First-principles data

atomic Al adsorbed on Al-terminated θ-CuAl2(001) precovered with 8.2 F per nm², 1.83 nm² cell; rev-vdW-DF2 (remark: the surface itself rearranges; may include a further rebuilding of the surface); shortest Al(adsorbate)–Al(surface) bond length 2.65 angstrom; d_min(Al–Cu), adsorbate Al to surface Cu 2.79 angstrom
AlH(CH3)2 adsorbed on Al-terminated γ-TiAl(110) precovered with 17.5 Al per nm², 1.37 nm² cell; rev-vdW-DF2 (remark: an adsorbed state may be short-lived); shortest Al(adsorbate)–Al(surface) bond length 2.67 angstrom; d_min(H–Al), adsorbate H to surface Al 1.70 angstrom; Al–C bond length in the adsorbate 1.97 angstrom; Al–H bond length in the adsorbate 1.79 angstrom
atomic Al adsorbed on Ru(0001) precovered with 13.8 Al per nm², 1.02 nm² cell; rev-vdW-DF2 (remark: the surface itself rearranges); shortest Al(adsorbate)–Al(surface) bond length 2.59 angstrom; d_min(Al–Ru), adsorbate Al to surface Ru 2.60 angstrom
Al(CH3CH(CH2)CH3) adsorbed on Al-terminated Ni2Al3(10-11); rev-vdW-DF2; shortest Al(adsorbate)–Al(surface) bond length 2.58 angstrom; Al–C bond length in the adsorbate 2.00 angstrom; longest C-C bond length in the adsorbate 1.54 angstrom